Crystal & Space group & System & experiment & Theory & Remark & VBM depth below vacuum [eV] \\
\hline
lanthanum gold sulfide LaAuS$_2$ & C2/m, No. 12 & (010) surface plane, 9.2 Å film & - & HSE06 & - & 5.8 \\
ordered In$_{0.4}$Ga$_{0.6}$P$_{0.4}$Sb$_{0.6}$ & Cm, No. 8 & (010) surface plane, 4.2 Å film & - & HISS+SOC & - & 5.6 \\
BiSbS$_3$ & C2/m, No. 12 & 2D sheet, 2 layers & - & N12-SX & - & 6.3 \\
ordered In$_{0.6}$Ga$_{0.4}$Sb & I$\bar{4}$m2, No. 119 & (100) surface plane, 9.0 Å film & - & r²SCAN & - & 4.7 \\
silver lead iodide AgPbI$_3$ & Cmc2$_1$, No. 36 & 2D sheet, 2 layers & - & rev-vdW-DF2 & - & 6.3 \\
Ag$_2$SiAs$_2$ & I$\bar{4}$2d, No. 122 & (110) surface plane, 14.4 Å film & - & LDA & - & 5.1 \\
Tl2PtCl5Br & I4mm & (100) surface, 13.8 Å film & - & PBEsol & - & 6.8 \\
CuMoO4 & Cmcm & (110) surface, 4.8 Å film & - & HISS & - & 9.7 \\
Sn$_3$TiS$_3$Se$_5$ & Pm, No. 6 & 2D sheet, 2 layers & - & r2SCAN+rVV10 & doubtful & 6.4 \\
cesium silver vanadium sulfide Cs$_2$AgVS$_4$ & Fddd, No. 70 & (010) surface plane, 13.9 Å film & - & LDA & - & 4.4 \\
FeNaCs$_2$Cl$_6$ double perovskite & - & (110) surface plane, 7.3 Å film & - & r2SCAN+rVV10 & - & 6.7 \\
zinc selenide ZnSe & R3m, No. 160 & (11$\bar{2}$0) surface plane, 10.0 Å film & ZnSe (phase not stated): ionisation energy 6.82 eV (photothreshold) & optB88-vdW & - & 5.9 \\
PdP$_2$S$_6$ & C2, No. 5 & 2D sheet, 1 layer & - & r2SCAN+D3(BJ) & - & 6.4 \\
nickel gold antimonide NiAu$_2$Sb$_6$ & P$\bar{3}$1m, No. 162 & (11$\bar{2}$0) surface plane, 6.8 Å film & - & optB88-vdW & - & 4.9 \\
GeSi$_2$ & Pmna, No. 53 & (001) surface plane, 11.0 Å film, hydrogen-capped & - & LAK & - & 4.9 \\
In3Al2As4Sb & Imm2 & (010) surface, 6.4 Å film & - & HSEsol+SOC & - & 5.1 \\